DFT results

Compound & Symmetry & System & Functional & Work function [eV] \\
\hline
Mn4NiAuN2 & P-6m2 & (11-20) surface, 7.0 Å film & PBEsol & 4.31 \\